First-principles data

| compound | symmetry | case | functional | remark | result | experiment |
|---|---|---|---|---|---|---|
| hafnium monosilicide (HfSi) | Cmmm | - | PET-MAD-S 1.6 (machine-learned potential) | doubtful: it relaxed to a cell whose proportions differ from the given one's by over 8% | lowest optical-branch frequency at the BZ center (negative for an imaginary mode) 68.71 1/cm | - |
| GaAl3As4 | Pm | +0.75% shear strain between [001] and [100] | LDA | - | theoretical direct gap Eg,dir 0.886 eV | unstrained Ga0.25Al0.75As (alloy, F-43m): smallest direct gap 2.42 eV (300 K, Schottky barrier photoresponse) |
| 3C-silicon carbide | - | - | PBE | - | aggregate compressional wave velocity VP 12.07 km/s; transverse sound velocity vt of the polycrystalline aggregate 7.678 km/s; Debye temperature from elastic constants 1148 K | longitudinal speed of sound 11.2 km/s (cubic), Debye temperature 1200 K (3C); SiC (phase not stated): transverse speed of sound 7.27 km/s (approximate) |
| ScGaMgO₄ | R3m | - | LAK | - | effective mass of electrons 0.45 m_e | - |